Computed values

Formula  Symmetry  System  Method  Remark  Net p spin on the atom (in its PAW sphere) [electrons]
ordered Hf₀.₅Zr₀.₅O₂  Pc, No. 7  Pt_Hf, polar orthorhombic phase, Hf and Zr in alternate (001) planes, charge -1, spin 1/2, about C1 symmetry, nucleus: O with 1 Pt at 2.07 Å, 1 Hf at 2.17 Å and 2 Zr at 2.18 to 2.27 Å, 2.07 Å from the atom with the most spin  HSE06 hybrid DFT  -  0.012
baddeleyite (O₂Zr)  -  N_O-Ga_Zr, charge -1, spin 1/2, on the O site with 3 Zr at a mean 2.09 Å, about C1 symmetry, nucleus: O with 3 Zr at 2.05 to 2.17 Å, 2.8 Å from the atom with the most spin  HSE06 hybrid DFT  this charge is never the stable one  0.027
B4 OZn  -  N_O-Cu_Zn, charge +3, spin 1/2, about Cs symmetry, nucleus: O with 4 Zn at 1.91 to 2.10 Å, 4.01 Å from the atom with the most spin  HSE06 hybrid DFT  may be spin-contaminated  -0.012
anatase TiO2  I41/amd  Ni on Ti's site, charge +1, spin 1/2, about Cs symmetry, nucleus: O with 3 Ti at 1.92 to 2.00 Å, 2.74 Å from the atom with the most spin, mean of 2 alike  HSE06 hybrid DFT  a lower, rearranged state exists  0.026
HfO₄Si  I4₁/amd, No. 141  Si_Hf-B_Si, charge -2, spin 1/2, about Cs symmetry, nucleus: O with 2 Si at 1.63 to 1.80 Å and 1 Hf at 2.38 Å, 1.8 Å from the atom with the most spin  HSE06 hybrid DFT  -  0.032
alpha-Al₂O₃  -  Coᵢ, charge 0, spin 1/2, about C1 symmetry, nucleus: O with 4 Al at 1.89 to 2.00 Å, 2.37 Å from the atom with the most spin  HSE06 hybrid DFT  this charge is never the stable one  0.015
α-quartz GeO₂  -  N_O-N_O, charge +1, spin 1/2, about C1 symmetry, nucleus: O with 2 Ge at 1.73 to 1.75 Å, 2.72 Å from the atom with the most spin  HSE06 hybrid DFT  -  0.008
HfO2  Pca21  Ti on Hf's site, charge +1, spin 1/2, about C1 symmetry, nucleus: O with 3 Hf at 2.05 to 2.16 Å, 2.73 Å from the atom with the most spin  HSE06 hybrid DFT  a lower, rearranged state exists; the electron may be partly the host's own  0.031
C-type O₃Y₂  -  Zr_Y-Zr_Y, charge -1, spin 1/2, on the Y site with 6 O at a mean 2.28 Å and the Y site with 6 O at a mean 2.28 Å, about C1 symmetry, nucleus: O with 2 Zr at 2.16 to 2.33 Å and 2 Y at 2.27 to 2.30 Å, 2.16 Å from the atom with the most spin  HSE06 hybrid DFT  -  0.009
α-quartz SiO2  P3221  S on O's site next to interstitial O, charge +1, spin 1/2, about C1 symmetry, nucleus: O with 2 Si at 1.61 to 1.62 Å, 2.98 Å from the atom with the most spin  HSE06 hybrid DFT  -  0.013
zircon (O₄SiZr)  -  Hᵢ-Hᵢ, charge +1, spin 1/2, about C1 symmetry, nucleus: O with 1 Si at 1.62 Å and 2 Zr at 2.22 to 2.25 Å, 2.25 Å from the atom with the most spin  HSE06 hybrid DFT  this charge is never the stable one  0.002
h-BN  -  Si_B-C_N, at the measured lattice, charge +1, spin 1/2, about Cs symmetry, nucleus: N with 3 B at 1.43 to 1.46 Å, 3.21 Å from the atom with the most spin, mean of 2 alike  HSE06 hybrid DFT  -  0.011
GaInO₄Zn  P2/m, No. 10  Zn_Ga-Sn_Ga, Ga and Zn ordered in rows, charge +1, spin 1/2, about C1 symmetry, nucleus: O with 1 Zn at 1.97 Å and 3 In at 2.17 to 2.19 Å, 2.87 Å from the atom with the most spin  HSE06 hybrid DFT  -  0.039
wurtzite AlN  -  Ag_Al, charge -1, spin 1/2, about C3v symmetry, nucleus: N with 3 Al at 1.86 to 1.87 Å and 1 Ag at 2.14 Å, with the most spin  HSE06 hybrid DFT  -  0.252
wurtzite GaN  P63mc  Li on Ga's site next to interstitial H, charge +1, spin 1, about Cs symmetry, nucleus: Li with 4 N at 1.91 to 2.25 Å, 1 H at 2.01 Å and 3 Ga at 2.55 to 2.59 Å, part of the defect, 2.05 Å from the atom with the most spin  HSE06 hybrid DFT  -  0.010
β-N₄Si₃  -  Tc_Si, charge +1, spin 1, about Cs symmetry, nucleus: N with 2 Si at 1.73 to 1.75 Å and 1 Tc at 1.88 Å, 1.88 Å from the atom with the most spin, mean of 2 alike  HSE06 hybrid DFT  -  0.073
beta-Ga₂O₃  C2/m, No. 12  Zn_Ga-Sn_Ga, charge +1, spin 1/2, on the Ga site with 4 O at a mean 1.84 Å and the Ga site with 6 O at a mean 2.00 Å, about Cs symmetry, nucleus: O with 3 Ga at 1.84 to 1.92 Å, 2.78 Å from the atom with the most spin, mean of 2 alike  HSE06 hybrid DFT  -  0.018
B1 MgO  -  Na_Mg-N_O, charge -1, spin 1/2, about C4v symmetry, nucleus: O with 6 Mg at 2.09 to 2.14 Å, 2.94 Å from the atom with the most spin, mean of 4 alike  HSE06 hybrid DFT  -  0.014
Si2N2O  Cmc21  Mn on Si's site, charge -1, spin 2, about C1 symmetry, nucleus: N with 2 Si at 1.67 Å and 1 Mn at 1.96 Å, 1.96 Å from the atom with the most spin  HSE06 hybrid DFT  -  0.028
cubic diamond (C)  -  Sn_C-Be_C, charge -1, spin 1/2, about C3v symmetry, nucleus: Be with 6 C at 1.62 to 2.06 Å and 1 Sn at 1.96 Å, part of the defect and with the most spin  HSE06 hybrid DFT  -  0.133